[G0W0+BSE] LiAuS [Cmcm, No. 63]: refractive index at 589 nm including excitonic effects = 2.959
[HSE06+BSE] Ag₂InScO₄ [P3̄m1, No. 164]: refractive index at 589 nm including excitonic effects = 2.459
[G0W0+BSE] CsBr [P63/mmc], started as P63/mmc: refractive index at 589 nm including excitonic effects = 1.677 [observed: CsBr (Pm-3m): refractive index = 1.67 (infrared optical material)]
[HSE06+BSE] CaSc₂SnO₆ [R3, No. 146], on the lattice of CaY2SnO6: refractive index at 589 nm including excitonic effects = 2.162
[HSE06+BSE] gamma-Si3N4 [Fd-3m]: refractive index at 589 nm including excitonic effects = 2.332 [observed: Si3N4 (amorphous): refractive index = 2 (transparent range)]
[G0W0+BSE] 9R-zinc sulfide: refractive index at 589 nm including excitonic effects = 2.536 [observed: ZnS (phase not stated): refractive index = 2.35 (at 589 nm, 293 K)]
[HSE06+BSE] orthorhombic zinc silicon nitride, +1% biaxial strain in the (001) plane, other dimensions held: refractive index at 589 nm including excitonic effects = 2.307 [observed: ZnSiN2 (Pna21): refractive index = 2.18 (film, at 676.4 nm, in the basal plane, TM guided mode, assumed to be n_y)]
[HSE06+BSE] calcium indate [Fd3̄m, No. 227]: refractive index at 589 nm including excitonic effects = 2.012
[HSE06+BSE] CdSiN₂ [I4̄2d, No. 122], at 5 GPa: refractive index at 589 nm including excitonic effects = 2.353
[HSE06+BSE] cubic BaZrO3 [Pm-3m], +1.5% shear strain between [110] and [001]: refractive index at 589 nm including excitonic effects = 2.260
[HSE06+BSE] rock-salt BaO [Fm-3m], +1.2% biaxial strain in the (001) plane: refractive index at 589 nm including excitonic effects = 2.165 [observed: unstrained BaO (Fm-3m): refractive index = 1.98 (at 589 nm, made by fusion)]
[HSE06+BSE] magnesium oxide, +0.75% uniaxial strain along [111]: refractive index at 589 nm including excitonic effects = 1.849 [observed: unstrained MgO (fcc, Fm-3m): refractive index = 1.736 (at 589 nm)]